Calculated properties

compound & symmetry & theory & average DOS within approximately ±0.2 eV of the Fermi level [states/eV per atom] \\
\hline
monoclinic Zr₂TiTe₆ & C2/m & revTPSS & 0.338 \\